Simulation summary

* Pd3Ag2Sn(001) in P2/m, 6.9 Å slab: PBEsol+DMFT largest long-lived d-shell local moment in the paramagnetic state 0.016 μB, largest instantaneous d-shell magnetic moment 0.625 μB, m*/m_band 1.015
* Cs2Se, (010) film, about 10 Å thick: DFT-HSE06 calculated min. direct gap 2.493 eV